DFT results

- Al(NMe2)3 adsorbed on Ru(0001), with a quarter layer of O in hcp hollows (2×2), adsorbed as the whole molecule, 0.99 per square nanometre: r2SCAN+rVV10 shortest bond from adsorbate H to surface Ru 1.92 Å, shortest bond from adsorbate Al to surface O 1.81 Å, largest adsorption-induced change in C-H bond length 0.090 Å, largest adsorption-induced change in Al-N bond length 0.065 Å, largest adsorption-induced change in C-N bond length -0.047 Å